[optB88-vdW//rev-vdW-DF2] the reaction chd* → cyclo[CH2CHCHCHCHCH]* + H* on Al/Ru-terminated RuAl(110), chd: 1,3-cyclohexadiene (remark: the same calculation in rev-vdW-DF2 missed its lab check): activation barrier from the adsorbed reactant = 0.29 eV, energy of the transition state relative to the gas-phase reactant = -1.71 eV
[rev-vdW-DF2] adsorbed CH₃N(CH₂)CH₂CH(CH₃)O splitting into adsorbed CH₃NCH₂CH(CH₃)O and CH₂ on θ-CuAl₂(101) (Al/Cu-terminated) (remark: this method missed its lab check; the surface itself rearranges): activation barrier from the adsorbed reactant = 1.16 eV
[r2SCAN+rVV10//rev-vdW-DF2] chd* → cyclo[CH₂CHCHCHCHCH]* + H* on Ru(0001) with 2.0 CH₂CHCHCH₂ nm⁻² preadsorbed, 1.02 nm² cell, chd: 1,3-cyclohexadiene (remark: the same calculation in rev-vdW-DF2 missed its lab check on clean surfaces' barriers; the barrier may be too high, as the path starts above the reactants' lowest state): activation barrier from the adsorbed reactant = 0.37 eV, energy of the transition state less that on the clean surface, both relative to the gas = 0.96 eV
[RPBE//rev-vdW-DF2] formation of surface-bound ethylcyclopentadienyl and SiCl from adsorbed cyclo[C(CH₂CH₃)(SiCl)CHCHCHCH] on the mixed Co–Si termination of CoSi₂(110): activation barrier from the adsorbed reactant = 0.77 eV
[rev-vdW-DF2] the reaction CHCCCO* → CHCC* + CO* on Ir(100) (remark: this method missed its lab check): activation barrier from the adsorbed reactant = 0.49 eV
[optB88-vdW//rev-vdW-DF2] the reaction AlCl3* → AlCl2* + Cl* on Al/Sc-terminated Al3Sc(111) precovered with 2.5 Me-amd per nm², 2.03 nm² cell, Me-amd: N,N'-dimethylacetamidinate (remark: the same calculation in rev-vdW-DF2 missed its lab check on clean surfaces' barriers; the layer rearranges into a higher form than its reference, and a lower one may exist; the saddle has no imaginary mode on a rigid slab): activation barrier from the adsorbed reactant = 0.46 eV
[RPBE//rev-vdW-DF2] the reaction Rh(C2H4)2(acac)* → Rh(C2H4)(acac)* + C2H4* on Rh(211) precovered with 11.2 H per nm², 1.78 nm² cell, acac: acetylacetonate (remark: DFT didn't follow the whole path; the reactant is unbound in this method, so this means little): activation barrier from the adsorbed reactant = 0.24 eV
[RPBE//rev-vdW-DF2] the reaction Al(CH2CHCH2)(CH3)2* → Al(CH2CHCH2)(CH3)* + CH3* on Al-terminated Ni2Al3(10-11): activation barrier from the adsorbed reactant = 0.40 eV, energy of the transition state relative to the gas-phase reactant = -0.69 eV
[RPBE//rev-vdW-DF2] elementary step HCN* → CN* + H* on the Al/Cu-terminated η2-CuAl(001) surface, with cell axes ordered b < c < a: activation barrier from the adsorbed reactant = 0.78 eV, energy of the transition state relative to the gas-phase reactant = -0.11 eV
[rev-vdW-DF2] reaction AlCpCl* → AlCl* + (Cp)* on Al-terminated NiAl(100) (remark: this method missed its lab check; an adsorbate's ring lies on the surface, and has nearly left its metal): activation barrier from the adsorbed reactant = 1.06 eV
[rev-vdW-DF2] reaction Ni(CH2CHCH2)(Cp)* → Ni(CH2CHCH2)* + (Cp)* on Si-terminated NiSi2(111) precovered with 5.2 CH3 per nm², simulation cell of 1.15 nm² in the surface plane (remark: this method missed its lab check on clean surfaces' barriers; DFT didn't follow the whole path): activation barrier from the adsorbed reactant = 0.73 eV, energy of the transition state relative to the gas-phase reactant = 0.01 eV
[RPBE//rev-vdW-DF2] MoF₆* dissociation to MoF₅* and F* on Mo/Si-terminated t-MoSi₂(110) (remark: DFT didn't follow the whole path): activation barrier from the adsorbed reactant = 0.42 eV, energy of the transition state relative to the gas-phase reactant = -0.71 eV
[RPBE//rev-vdW-DF2] CH₃CH₂OH* → CH₃CH₂O* + H* on ethylbenzene-precovered Mo(110) (1.7 molecules/nm²), 1.75 nm² cell, PhEt: ethylbenzene (remark: the search may have missed a lower arrangement of the layer; the reactant is unbound in this method, so this means little): activation barrier from the adsorbed reactant = 0.33 eV
[RPBE//rev-vdW-DF2] reaction Hf(N(CH3)2)Cp(NH)* → Hf(N(CH3)2)CpN* + H* on Hf/N-terminated HfN(100) (remark: the barrier may be too low, as DFT didn't follow the whole path): activation barrier from the adsorbed reactant = 1.61 eV
[rev-vdW-DF2] decomposition of SiH₂I₂* to SiH₂I* + I* over silicon-terminated tetragonal WSi₂(112) with preadsorbed bromine (6.4 atoms/nm²), simulation cell of 1.24 nm² in the surface plane (remark: this method missed its lab check on clean surfaces' barriers; the surface itself rearranges; the layer has a lower arrangement that the search missed; the layer rearranges into a higher form than its reference, and a lower one may exist): activation barrier from the adsorbed reactant = 1.87 eV